Computed values

DFT-HSE06 run on AsBiK5Rb (P-6m2) finished: calculated band gap Eg = 0.32 eV